compound, system, method, remark, net spin on all the Li atoms [electrons], net spin on all the Pt atoms [electrons], net spin on all the Si atoms [electrons]
silicon (Si), "Li–Pt complex (Liᵢ–Pt_Si), 0 charge state, S = 1/2, symmetry close to C1", HSE06, the ground state is unsure, 0.01, 0.24, 0.75